MoO₂Br₂* dissociation into MoOBr₂* and O* on the Si-terminated (112) surface of tetragonal MoSi₂ with 19.4 preadsorbed Mo atoms per nm², lateral cell area: 1.24 nm² by optB88-vdW//rev-vdW-DF2 (remark: the same calculation in rev-vdW-DF2 missed its lab check on clean surfaces' barriers; the surface itself rearranges; an adsorbed state may be short-lived; it may split as it lands; the barrier may be far too high, as the path may not begin at the reactant's lowest pose) => activation energy from the adsorbed reactant 1.05 eV
AlAs (space group F4̄3m), under equibiaxial tensile strain in the (100) plane, relaxed along the normal by r²SCAN (remark: on a k-mesh that may miss the band edges) => calculated band-gap energy under 10% equibiaxial strain 0.71 eV, calculated band-gap energy under 12% equibiaxial strain 0.40 eV, calculated band-gap energy under 14% equibiaxial strain 0.07 eV, calculated band-gap energy under 16% equibiaxial strain 0.00 eV, calculated band-gap energy under 18% equibiaxial strain 0.00 eV, calculated band-gap energy under 20% equibiaxial strain 0.00 eV
slab model of the orthorhombic Pca21 Hf₀.₅Zr₀.₅O₂ (100) surface (free-standing, 6 cation layers), spontaneous polarization along c, Hf and Zr on alternating atomic planes, 2:1 Cl-for-O exchange, 1 O replaced per 26 Å² of each surface by r2SCAN+rVV10 (remark: not checked against measurements; the k-mesh can miss a band edge) => electron affinity (EA) based on the bulk conduction band edge, on the face with positive polarisation charge 3.81 eV, E_ea relative to the bulk conduction-band edge (negatively polarised face) 4.36 eV
cubic Y2O3 (space group Ia-3), N on O's site next to a vacancy of O, charge -1, C1 symmetry by RPBE at r2SCAN's lattice => mean N–Y distance (defect N to 3 Y neighbours) 2.220 angstrom
acid dissociation [Cd(C₂O₄)(H₂O)₄] ⇌ [Cd(C₂O₄)(OH)(H₂O)₃]⁻ + H⁺ in water, ligand, in any protonation state: oxalate by PBE0-D3(BJ)/SMD//B3LYP-D4 with 12 explicit outer waters (remark: the same calculation in ωB97M-V/SMD missed its lab check; the method's mean absolute error on like measurements is 2.2 log units) => acid ionization constant (pK_a) at 25 °C 10.1
Ru (space group P6₃/mmc), Al on one Ru site paired with F displaced from the center of a second, vacant Ru site, supercell of 96 sites, pair distance 3.19 Å, ideal sites 2.65 Å apart, no shared host neighbours, F with 3 neighbouring Ru by r²SCAN => relaxation volume change ΔV_rel on pairing 0.1 Å³, maximum host-atom displacement 0.06 angstrom, QTAIM atomic charge q(Al) 1.91 e, shortest aluminum-ruthenium distance 2.66 angstrom, displacement of Al from the ideal lattice site 0.05 angstrom, QTAIM atomic charge q(F) -0.68 e
TiN (space group Fm-3m), ordered alloy with Mn on 1 of 8 Ti sites, neutral Ti7MnN8 cell of symmetry Fm-3m, in tension along [100], other stresses relaxed by r²SCAN => total magnetisation of a 16-atom cell strained 0% in tension 3.67 μB, total magnetisation of a 16-atom cell strained 1% in tension 3.67 μB, total magnetisation of a 16-atom cell strained 2.5% in tension 3.66 μB, total magnetisation of a 16-atom cell strained 5% in tension 3.66 μB, total magnetisation of a 16-atom cell strained 7.5% in tension 3.67 μB, total magnetisation of a 16-atom cell strained 10% in tension 3.62 μB
silicon-rich a-SiN:H ([H] = 13 at.%, cell composition Si₅₂N₅₆H₁₆), reaction Si-H + H2 → Si-H + H2 of one molecule with one Si-H bond, at one 1.5 Å bond picked for a low transition state, with the attacked Si bonded to 1 H, 1 N and 2 Si, and the leaving H to 1 Si by r2SCAN on r2SCAN+rVV10 geometries (remark: the same calculation in r2SCAN+rVV10 missed its lab check on reaction energies; the glass is a bond-switching model; an exchange, so it measures only a rearrangement of the glass; the search may have missed a lower form) => ΔE_r (free gas + empty glass → reacted glass + free gaseous byproduct, < 0 if favorable) 0.00 eV